Simulation summary

rhombohedral ordered Mg0.5Hg0.5S in R3m, (11-20)-oriented surface, 6.1 Å film | LDA | theoretical smallest direct gap 1.750 eV